Calculated properties

| crystal | system | method | remark | result |
|---|---|---|---|---|
| 2H-MoTe2 (P63/mmc) with 12.5% of the Mo atoms replaced by Ta (1.6×10²¹ cm⁻³) | bulk layered material, ordered neutral dopants, lattice constants fixed at pristine r2SCAN+rVV10 values, SOC neglected | LAK on r2SCAN+rVV10 geometries | not checked against measurements; the band is ill-defined at some k-points; the mass is rough, as the band is strongly mixed | v_doped/v_undoped (band velocity at the Fermi surface, supercell folding corrected) 0.95 |
| gaseous GeF(OH)2 | name: fluorodihydroxogermanium | binary-encounter-Bethe (BEB) theory on G0W0 levels//ωB97X-D3(BJ) | not checked against measurements | electron-impact TICS at 10 eV 0.00865 Å²; electron-impact TICS at 12 eV 0.125 Å²; electron-impact TICS at 15 eV 0.598 Å²; electron-impact TICS at 20 eV 2.11 Å²; electron-impact TICS at 30 eV 4.62 Å²; electron-impact TICS at 50 eV 7.06 Å² |